Computed values

When an O atom (bonded to 1 In, 1 Ga and 1 Zn at 1.84 to 2.12 Å) in amorphous oxide with a metal composition of In:Ga:Zn = 2:3:1 (pristine, quenched model 8) is calculated with LAK on r2SCAN geometries (remark: such values missed their lab check; a learned potential made the glass), the oxygen-17 quadrupolar coupling C_Q is 4.05 MHz.
We ran LAK on r2SCAN geometries on an O atom (bonded to 2 In and 2 Zn; 3.68 Å from the defect) (the higher in coupling of 2 such) at interstitial H (charge -1; as a hydroxyl; nearest metals Zn at 2.5 Å, Zn at 2.8 Å, In at 2.8 Å, In at 2.8 Å and Zn at 2.8 Å) in amorphous oxide with a metal composition of In:Ga:Zn = 5:1:3 (remark: such values missed their lab check; a learned potential made the glass; it may ionize in a larger cell; metals trap two of the electrons, and in HSE06 such forms are almost never as stable as charge +1; includes a lasting rearrangement of the glass; the sign means little, as η is near 1) and found that its oxygen-17 quadrupolar coupling C_Q is 2.27 MHz.
When an O atom (bonded to 1 In and 2 Ga; 3.12 Å from the defect) at interstitial H (charge -1; as H on metal; nearest metals Ga at 1.6 Å, In at 2.1 Å, Ga at 2.8 Å, Ga at 2.8 Å and Ga at 2.8 Å) in amorphous In-Ga-O with In:Ga = 1:2 is calculated with r²SCAN (remark: such values missed their lab check; a learned potential made the glass; usually not the lowest form at this charge; the sign means little, as η is near 1), the oxygen-17 quadrupolar coupling C_Q is -3.85 MHz and the quadrupolar asymmetry parameter ηQ is 0.90.
When an O atom (bonded to 2 In and 1 Ga; 2.96 Å from the defect) at an O vacancy with one H 2.6 Å away (charge -1; as H on metal; the missing O was bonded to 2 In and 2 Zn; the metals nearest to the vacant site are In at 1.6 Å, In at 2.0 Å, Zn at 2.2 Å, Zn at 2.3 Å and Ga at 3.4 Å) in low-density non-crystalline InGaZnO₄ (mass density 5.24 g/cm³) is calculated with HSE06 on r2SCAN geometries (remark: such values missed their lab check; a learned potential made the glass; metals trap two of the electrons, and in HSE06 such forms are almost never as stable as charge +1), the oxygen-17 quadrupolar coupling C_Q is 5.07 MHz.
When an O atom (bonded to 2 Ga and 1 Zn at 1.81 to 1.97 Å) in amorphous Ga-Zn-O with Ga:Zn = 1:1 (pristine, quenched model 3) is calculated with LAK on r2SCAN geometries (remark: such values missed their lab check; a learned potential made the glass), the oxygen-17 quadrupolar coupling C_Q is 5.02 MHz.
When an O atom (bonded to 4 In at 2.12 to 2.37 Å) in amorphous In2O3 (defect-free, quenched sample 7) is calculated with LAK on r2SCAN geometries (remark: such values missed their lab check; a learned potential made the glass), the oxygen-17 quadrupolar coupling C_Q is -1.71 MHz.
When an O atom (bonded to 4 Zn; 3.88 Å from the defect) at an O vacancy holding one H (charge -1; as H on metal; the missing O was bonded to 3 In and 1 Zn; nearest metals In at 1.6 Å, In at 2.0 Å, Zn at 2.3 Å, In at 2.7 Å and In at 3.6 Å) in amorphous In-Zn-O with In:Zn = 1:3 is calculated with LAK on r2SCAN geometries (remark: such values missed their lab check; a learned potential made the glass; it may ionize in a larger cell; metals trap two of the electrons, and in HSE06 such forms are almost never as stable as charge +1), the oxygen-17 quadrupolar coupling C_Q is -2.54 MHz.
We ran LAK on r2SCAN geometries on an O atom (bonded to 2 In and 2 Zn at 1.97 to 2.48 Å) in amorphous oxide with a metal composition of In:Ga:Zn = 1:1:4 (pristine, quenched model 6) (remark: such values missed their lab check; a learned potential made the glass) and found that its oxygen-17 quadrupolar coupling C_Q is 1.66 MHz.
When an O atom (bonded to 1 In and 2 Ga; 2.77 Å from the defect) at an O vacancy holding two H (charge 0; as two H on metals; the missing O was bonded to 2 Ga and 1 Zn; nearest metals Ga at 1.6 Å, Ga at 2.1 Å, Zn at 2.1 Å, Ga at 3.2 Å and In at 3.5 Å) in amorphous oxide with a metal composition of In:Ga:Zn = 10:1:1 is calculated with r²SCAN (remark: such values missed their lab check; a learned potential made the glass; includes a lasting rearrangement of the glass), the oxygen-17 quadrupolar coupling C_Q is 6.36 MHz and the quadrupolar asymmetry parameter ηQ is 0.03.
We ran HSE06 on r2SCAN geometries on an O atom (bonded to 1 In and 2 Ga; 2.90 Å from the defect) at an O vacancy (charge +2; the missing O was bonded to 1 In, 1 Ga and 2 Zn; nearest metals Ga at 1.9 Å, Zn at 2.3 Å, Zn at 2.3 Å, In at 2.8 Å and Zn at 3.4 Å) in amorphous oxide with a metal composition of In:Ga:Zn = 1:3:2 (remark: such values missed their lab check; a learned potential made the glass) and found that its oxygen-17 quadrupolar coupling C_Q is 5.18 MHz.
We ran r2SCAN with semicore states on an O atom (bonded to 3 In and 1 Zn at 1.95 to 2.26 Å) in amorphous In-Zn-O with In:Zn = 2:1 (pristine, quenched model 5) (remark: such values missed their lab check; a learned potential made the glass) and found that its oxygen-17 quadrupolar coupling C_Q is -2.13 MHz.
When an O atom (bonded to 1 Ga and 2 Zn; 3.30 Å from the defect) at an O vacancy holding one H (charge +1; as H on metal; the missing O was bonded to 3 Ga and 1 Zn; nearest metals Ga at 1.8 Å, Ga at 2.0 Å, Ga at 2.4 Å, Zn at 2.6 Å and Ga at 3.6 Å) in amorphous oxide with a metal composition of In:Ga:Zn = 1:4:1 is calculated with HSE06 on r2SCAN geometries (remark: such values missed their lab check; a learned potential made the glass), the oxygen-17 quadrupolar coupling C_Q is 4.70 MHz.
When an O atom (bonded to 2 Ga and 2 Zn; to 2 Ga and 1 Zn without the defect; 2.57 Å from the defect) at an O vacancy with one H 3.6 Å away (charge -1; as H on metal; the missing O was bonded to 2 Ga and 1 Zn; the metals nearest to the vacant site are Ga at 1.5 Å, Ga at 1.6 Å, Zn at 2.1 Å, Ga at 3.2 Å and Ga at 3.2 Å) in amorphous Ga-Zn oxide (Ga:Zn = 2:1) is calculated with r²SCAN (remark: such values missed their lab check; a learned potential made the glass; metals trap two of the electrons; includes a lasting rearrangement of the glass), the oxygen-17 quadrupolar coupling C_Q is 4.92 MHz and the quadrupolar asymmetry parameter ηQ is 0.69.
We ran r2SCAN with semicore states on an O atom (bonded to 1 In, 1 Ga and 2 Zn at 1.83 to 2.53 Å) in amorphous oxide with a metal composition of In:Ga:Zn = 1:3:6 (pristine, quenched model 5) (remark: such values missed their lab check; a learned potential made the glass) and found that its oxygen-17 quadrupolar coupling C_Q is 4.82 MHz.
When an O atom (neighbours Ga at 1.91 Å (which has 3 O), In at 2.10 Å (5 O), In at 2.20 Å (5 O); 3.1 Å from the defect) at an O vacancy with one H 2.0 Å away (charge -1; as H on metal; the missing O was bonded to 1 In, 1 Ga and 1 Zn; the metals nearest to the vacant site are Zn at 1.6 Å, Ga at 1.7 Å, In at 2.3 Å, Zn at 3.4 Å and In at 3.4 Å) in amorphous oxide with a metal composition of In:Ga:Zn = 5:1:6 is calculated with HSE06 on r2SCAN geometries (remark: such values missed their lab check; a learned potential made the glass; it may ionize in a larger cell; metals trap two of the electrons, and in HSE06 such forms are almost never as stable as charge +1), the oxygen-17 quadrupolar coupling C_Q is -4.07 MHz and the quadrupolar asymmetry parameter ηQ is 0.84.
We ran LAK on r2SCAN geometries on an O atom (bonded to 3 In and 1 Zn; 2.86 Å from the defect) at an O vacancy with one H 2.8 Å away (charge -1; as H on metal; the missing O was bonded to 1 In, 1 Ga and 2 Zn; the metals nearest to the vacant site are Ga at 1.5 Å, In at 1.8 Å, Zn at 2.7 Å, Zn at 2.9 Å and Zn at 3.0 Å) in amorphous oxide with a metal composition of In:Ga:Zn = 3:1:2 (remark: such values missed their lab check; a learned potential made the glass; it may ionize in a larger cell; metals trap two of the electrons, and in HSE06 such forms are almost never as stable as charge +1) and found that its oxygen-17 quadrupolar coupling C_Q is 2.19 MHz.
We ran r2SCAN with semicore states on an O atom (bonded to 2 In and 2 Ga at 1.97 to 2.21 Å) in amorphous In-Ga-O with In:Ga = 1:1 (pristine, quenched model 6) (remark: such values missed their lab check; a learned potential made the glass) and found that its oxygen-17 quadrupolar coupling C_Q is 1.85 MHz.
We ran r2SCAN with semicore states on an O atom (bonded to 2 Ga and 2 Zn at 1.87 to 2.21 Å) in amorphous Ga-Zn oxide (Ga:Zn = 1:5) (defect-free, quenched sample 6) (remark: such values missed their lab check; a learned potential made the glass) and found that its oxygen-17 quadrupolar coupling C_Q is -1.92 MHz.
When an O atom (bonded to 1 In and 2 Ga; 3.97 Å from the defect) at interstitial H (charge +1; as a hydroxyl; nearest metals Ga at 2.5 Å, In at 2.7 Å, Zn at 2.8 Å, Ga at 3.1 Å and In at 3.1 Å) in amorphous In-Ga-Zn oxide (In:Ga:Zn = 3:2:1) is calculated with r²SCAN (remark: such values missed their lab check; a learned potential made the glass; includes a lasting rearrangement of the glass), the oxygen-17 quadrupolar coupling C_Q is 4.80 MHz and the quadrupolar asymmetry parameter ηQ is 0.19.
We ran r²SCAN on an O atom (bonded to 1 In, 1 Ga and 1 Zn; to 2 In, 1 Ga and 1 Zn without the defect; 2.54 Å from the defect) at an O vacancy with one H 4.0 Å away (charge -1; as H on metal; the missing O was bonded to 4 In; the metals nearest to the vacant site are In at 1.7 Å, In at 1.9 Å, In at 2.0 Å, Zn at 3.7 Å and Ga at 3.8 Å) in amorphous In-Ga-Zn oxide (In:Ga:Zn = 4:1:1) (remark: such values missed their lab check; a learned potential made the glass; metals trap two of the electrons, and in HSE06 such forms are almost never as stable as charge +1) and found that its oxygen-17 quadrupolar coupling C_Q is 4.76 MHz and its quadrupolar asymmetry parameter ηQ is 0.79.
When an O atom (bonded to 4 Zn; to 1 In and 4 Zn without the defect; 3.77 Å from the defect) at an O vacancy holding two H (charge 0; as two H on metals; the missing O was bonded to 1 In and 3 Zn; nearest metals Zn at 1.9 Å, Zn at 2.0 Å, In at 2.1 Å, Zn at 2.7 Å and Zn at 2.9 Å) in amorphous In-Zn-O with In:Zn = 1:2 is calculated with LAK on r2SCAN geometries (remark: such values missed their lab check; a learned potential made the glass), the oxygen-17 quadrupolar coupling C_Q is 2.93 MHz.
When an O atom (bonded to 2 In and 2 Zn; 3.82 Å from the defect) at an O vacancy with one H 4.0 Å away (charge -1; as H on metal; the missing O was bonded to 4 Zn; the metals nearest to the vacant site are In at 1.9 Å, Zn at 2.0 Å, Zn at 2.0 Å, Zn at 2.0 Å and In at 3.2 Å) in amorphous In-Zn-O with In:Zn = 1:5 is calculated with r²SCAN (remark: such values missed their lab check; a learned potential made the glass; it may ionize in a larger cell; metals trap two of the electrons, and in HSE06 such forms are almost never as stable as charge +1; the sign means little, as η is near 1), the oxygen-17 quadrupolar coupling C_Q is -2.81 MHz and the quadrupolar asymmetry parameter ηQ is 0.98.
When an O atom (bonded to 4 In at 2.09 to 2.49 Å) (the higher in coupling of 2 such) in amorphous In-Zn-O with In:Zn = 5:1 (pristine, quenched model 3) is calculated with LAK on r2SCAN geometries (remark: such values missed their lab check; a learned potential made the glass), the oxygen-17 quadrupolar coupling C_Q is 1.57 MHz.
We ran LAK on r2SCAN geometries on an O atom (bonded to 1 Ga and 3 Zn at 1.88 to 2.13 Å) in amorphous Ga-Zn-O with Ga:Zn = 1:2 (pristine, quenched model 3) (remark: such values missed their lab check; a learned potential made the glass) and found that its oxygen-17 quadrupolar coupling C_Q is -2.90 MHz.
We ran r²SCAN on an O atom (bonded to 3 In; 3.27 Å from the defect) at an O vacancy (charge +2; the missing O was bonded to 3 In and 1 Ga; nearest metals In at 2.4 Å, Ga at 2.5 Å, In at 2.5 Å, In at 2.6 Å and Ga at 3.3 Å) in amorphous In-Ga oxide (In:Ga = 2:1) (remark: such values missed their lab check; a learned potential made the glass; includes a lasting rearrangement of the glass) and found that its oxygen-17 quadrupolar coupling C_Q is 3.86 MHz and its quadrupolar asymmetry parameter ηQ is 0.28.
We ran r²SCAN on an O atom (bonded to 1 In, 1 Ga and 1 Zn; 2.91 Å from the defect) at an O vacancy with one H 3.1 Å away (charge -1; as H on metal; the missing O was bonded to 1 Ga and 2 Zn; the metals nearest to the vacant site are Zn at 1.6 Å, Ga at 1.6 Å, Zn at 2.2 Å, Zn at 2.6 Å and In at 3.3 Å) in amorphous oxide with a metal composition of In:Ga:Zn = 2:1:1 (remark: such values missed their lab check; a learned potential made the glass; the structure isn't a minimum in HSE06; it may ionize in a larger cell; metals trap two of the electrons, and in HSE06 such forms are almost never as stable as charge +1) and found that its oxygen-17 quadrupolar coupling C_Q is 4.34 MHz and its quadrupolar asymmetry parameter ηQ is 0.59.
When an O atom (bonded to 3 In and 1 Zn; 3.29 Å from the defect) at an O vacancy (charge 0; the missing O was bonded to 2 In and 1 Ga; nearest metals In at 1.6 Å, Ga at 1.7 Å, In at 2.2 Å, In at 3.1 Å and Zn at 3.5 Å) in amorphous oxide with a metal composition of In:Ga:Zn = 3:1:1 is calculated with LAK on r2SCAN geometries (remark: such values missed their lab check; a learned potential made the glass), the oxygen-17 quadrupolar coupling C_Q is -1.57 MHz.
When an O atom (bonded to 3 Ga; 2.34 Å from the defect) at interstitial H (charge -1; as H on metal; nearest metals Ga at 1.6 Å, Ga at 2.1 Å, In at 2.9 Å, Ga at 3.0 Å and Ga at 3.0 Å) in amorphous In-Ga oxide (In:Ga = 1:5) is calculated with LAK on r2SCAN geometries (remark: such values missed their lab check; a learned potential made the glass; usually not the lowest form at this charge), the oxygen-17 quadrupolar coupling C_Q is 5.11 MHz.
When an O atom (bonded to 1 In, 1 Ga and 1 Zn; to 1 In, 1 Ga and 2 Zn without the defect; 2.67 Å from the defect) at an O vacancy holding one H (charge +1; as H on metal; the missing O was bonded to 1 In, 1 Ga and 1 Zn; nearest metals Ga at 1.9 Å, Zn at 2.2 Å, Zn at 2.7 Å, In at 3.0 Å and Ga at 3.7 Å) in amorphous In-Ga-Zn oxide (In:Ga:Zn = 2:1:2) is calculated with r²SCAN (remark: such values missed their lab check; a learned potential made the glass; the sign means little, as η is near 1), the oxygen-17 quadrupolar coupling C_Q is 4.73 MHz and the quadrupolar asymmetry parameter ηQ is 0.96.
We ran r²SCAN on an O atom (neighbours Ga at 1.82 Å (which has 4 O), Ga at 1.87 Å (4 O), In at 2.27 Å (6 O); 2.66 Å from the defect) at an O vacancy (charge +2; the missing O was bonded to 2 Ga and 1 Zn; nearest metals Ga at 2.5 Å, Zn at 2.7 Å, Ga at 2.7 Å, Ga at 2.9 Å and Ga at 3.1 Å) in amorphous oxide with a metal composition of In:Ga:Zn = 1:2:1 (remark: such values missed their lab check; a learned potential made the glass) and found that its oxygen-17 quadrupolar coupling C_Q is 5.14 MHz and its quadrupolar asymmetry parameter ηQ is 0.51.
When an O atom (bonded to 3 Ga and 1 Zn; 3.50 Å from the defect) at interstitial H (charge +1; as a hydroxyl; nearest metals Ga at 2.4 Å, Ga at 2.4 Å, Ga at 2.6 Å, Zn at 2.7 Å and Zn at 3.1 Å) in amorphous Ga-Zn-O with Ga:Zn = 5:1 is calculated with r²SCAN (remark: such values missed their lab check; a learned potential made the glass), the oxygen-17 quadrupolar coupling C_Q is 3.97 MHz and the quadrupolar asymmetry parameter ηQ is 0.45.